Calculated properties

single Mo adatom at an A step (with a square microfacet) of Ir(111) | transition-state theory on PBEsol with r2SCAN+rVV10's prefactor (remark: the same calculation in r2SCAN+rVV10 missed its lab check on barriers) | per-path rate constant for interlayer hopping down the step at 25 °C 3.7e-06 s⁻¹ | per-path rate constant for interlayer hopping down the step at 100 °C 0.016 s⁻¹ | per-path rate constant for interlayer hopping down the step at 250 °C 230 s⁻¹ | per-path rate constant for interlayer hopping down the step at 400 °C 45000 s⁻¹
Al monomer at a B step, the kind with triangular microfacets, on Al(111) | transition-state theory on PBEsol with r2SCAN+rVV10's prefactor (remark: the same calculation in r2SCAN+rVV10 missed its lab check on barriers; only a scale, as the barrier is under 3 kT) | per-path rate constant for interlayer hopping down the step at 400 °C 1.2e+11 s⁻¹
single Cu adatom at an In-substituted B-type step of Cu(111), with every second edge atom replaced by In | transition-state theory on PBEsol with r2SCAN+rVV10's prefactor (remark: the same calculation in r2SCAN+rVV10 missed its lab check on barriers; the adatom is metastable, as it's lower once it enters or rearranges the surface; the added element's arrangement is assumed) | per-path rate constant for interlayer hopping down the step at 25 °C 1300 s⁻¹ | per-path rate constant for interlayer hopping down the step at 100 °C 120000 s⁻¹ | per-path rate constant for interlayer hopping down the step at 250 °C 1.9e+07 s⁻¹ | per-path rate constant for interlayer hopping down the step at 400 °C 3.2e+08 s⁻¹
single Cu adatom at a close-packed step of fcc Co(100) | transition-state theory on r2SCAN+rVV10 with RPBE's prefactor (remark: this method missed its lab check on barriers) | per-path rate constant for interlayer hopping down the step at 25 °C 43 s⁻¹ | per-path rate constant for interlayer hopping down the step at 100 °C 6400 s⁻¹ | per-path rate constant for interlayer hopping down the step at 250 °C 1.9e+06 s⁻¹ | per-path rate constant for interlayer hopping down the step at 400 °C 4.5e+07 s⁻¹
stepped Mo(110) surface with a single Au adatom at a close-packed step | transition-state theory on RPBE with r2SCAN+rVV10's prefactor (remark: the same calculation in r2SCAN+rVV10 missed its lab check on barriers) | per-path rate constant for interlayer hopping down the step at 25 °C 3.3e+08 s⁻¹ | per-path rate constant for interlayer hopping down the step at 100 °C 1.6e+09 s⁻¹ | per-path rate constant for interlayer hopping down the step at 250 °C 9.8e+09 s⁻¹ | per-path rate constant for interlayer hopping down the step at 400 °C 2.7e+10 s⁻¹
a single Rh adatom at a B step (with a triangular microfacet), with Sb in every second site of its edge, of Rh(111) | transition-state theory on r2SCAN+rVV10 with PBEsol's prefactor (remark: this method missed its lab check on barriers; the adatom is metastable, as it's lower once it enters or rearranges the surface; the slab's magnetism may be an artefact; the added element's arrangement is assumed) | per-path rate constant for interlayer hopping down the step at 25 °C 7.4e-06 s⁻¹ | per-path rate constant for interlayer hopping down the step at 100 °C 0.022 s⁻¹ | per-path rate constant for interlayer hopping down the step at 250 °C 190 s⁻¹ | per-path rate constant for interlayer hopping down the step at 400 °C 29000 s⁻¹
stepped Ta(110) surface with a single Cu adatom at a close-packed step | transition-state theory on PBEsol (remark: the same calculation in r2SCAN+rVV10 missed its lab check on barriers) | per-path rate constant for interlayer hopping down the step at 25 °C 23 s⁻¹ | per-path rate constant for interlayer hopping down the step at 100 °C 3500 s⁻¹ | per-path rate constant for interlayer hopping down the step at 250 °C 1.1e+06 s⁻¹ | per-path rate constant for interlayer hopping down the step at 400 °C 2.6e+07 s⁻¹
single Ru adatom at an A step (with a square microfacet), with Cu in every third site of its edge, of Ru(0001) | transition-state theory on PBEsol (remark: the same calculation in r2SCAN+rVV10 missed its lab check on barriers; the added element's arrangement is assumed) | per-path rate constant for interlayer hopping down the step at 25 °C 2e-05 s⁻¹ | per-path rate constant for interlayer hopping down the step at 100 °C 0.054 s⁻¹ | per-path rate constant for interlayer hopping down the step at 250 °C 460 s⁻¹ | per-path rate constant for interlayer hopping down the step at 400 °C 68000 s⁻¹
a single Cu adatom at a close-packed step of W(110) | transition-state theory on PBEsol with r2SCAN+rVV10's prefactor (remark: the same calculation in r2SCAN+rVV10 missed its lab check on barriers) | per-path rate constant for interlayer hopping down the step at 25 °C 2000 s⁻¹ | per-path rate constant for interlayer hopping down the step at 100 °C 110000 s⁻¹ | per-path rate constant for interlayer hopping down the step at 250 °C 1.1e+07 s⁻¹ | per-path rate constant for interlayer hopping down the step at 400 °C 1.4e+08 s⁻¹